Simulation summary

When NbWGe4 (P4/mmm) is calculated with PBEsol, the c-axis resistivity scaling figure of merit (ρ0λ) is 42.38 10⁻¹⁶ Ω m².
When AlZrHfN3 (I4mm) is calculated with r2SCAN, the c-axis resistivity scaling figure of merit (ρ0λ) is 93.77 10⁻¹⁶ Ω m².
When hexagonal close-packed titanium (-3.6% isotropic strain within the (0001) plane) is calculated with PBEsol, the c-axis resistivity scaling figure of merit (ρ0λ) is 9.502 10⁻¹⁶ Ω m², the total energy per atom referenced to zero strain is 28.70 meV per atom and the average in-plane normal stress (+ tensile, − compressive) is -7.803 GPa.
When CuZn (P63/mmc) is calculated with r2SCAN, the c-axis resistivity scaling figure of merit (ρ0λ) is 7.681 10⁻¹⁶ Ω m².
We ran r2SCAN on Hf2Ge (I4/mcm) and found that its c-axis resistivity scaling figure of merit (ρ0λ) is 11.22 10⁻¹⁶ Ω m².
When Ag2BaAs2 (I4/mmm) is calculated with r2SCAN, the c-axis resistivity scaling figure of merit (ρ0λ) is 24.68 10⁻¹⁶ Ω m².
When NbTa2CN2 (P3m1) is calculated with r2SCAN, the c-axis resistivity scaling figure of merit (ρ0λ) is 121.7 10⁻¹⁶ Ω m².
When C15 V2Ta (+3% biaxial (001) strain at constant perpendicular cell length) is calculated with PBEsol, the c-axis resistivity scaling figure of merit (ρ0λ) is 7.751 10⁻¹⁶ Ω m², the total energy per atom referenced to zero strain is 34.72 meV per atom and the average in-plane normal stress (+ tensile, − compressive) is 11.80 GPa.
We ran r2SCAN on 3R-calcium disilicide (R-3m) and found that its c-axis resistivity scaling figure of merit (ρ0λ) is 48.15 10⁻¹⁶ Ω m².
We ran r2SCAN on AlNb2Ti (P4/mmm) and found that its c-axis resistivity scaling figure of merit (ρ0λ) is 10.18 10⁻¹⁶ Ω m².
When L12 Pd3La (-3.6% biaxial (001) strain at constant perpendicular cell length) is calculated with r2SCAN, the c-axis resistivity scaling figure of merit (ρ0λ) is 17.84 10⁻¹⁶ Ω m², the total energy per atom referenced to zero strain is 43.76 meV per atom and the average in-plane normal stress (+ tensile, − compressive) is -11.66 GPa.
When ZrC2 (P6/mmm) is calculated with r2SCAN, the c-axis resistivity scaling figure of merit (ρ0λ) is 9.726 10⁻¹⁶ Ω m².
We ran PBEsol on Rh2CaP2 (I4/mmm) and found that its c-axis resistivity scaling figure of merit (ρ0λ) is 12.66 10⁻¹⁶ Ω m².
We ran r2SCAN on tetragonal hafnium dihydride and found that its c-axis resistivity scaling figure of merit (ρ0λ) is 18.40 10⁻¹⁶ Ω m².
When AuCu3-type In3Y (Pm-3m) (-3% isotropic strain within the (001) plane) is calculated with r2SCAN, the c-axis resistivity scaling figure of merit (ρ0λ) is 13.86 10⁻¹⁶ Ω m², the total energy per atom referenced to zero strain is 19.47 meV per atom and the average in-plane normal stress (+ tensile, − compressive) is -3.990 GPa.
When NiPdSi4 (P4/mmm) (in the unit cell of CoNiSi4) is calculated with r2SCAN, the c-axis resistivity scaling figure of merit (ρ0λ) is 15.31 10⁻¹⁶ Ω m².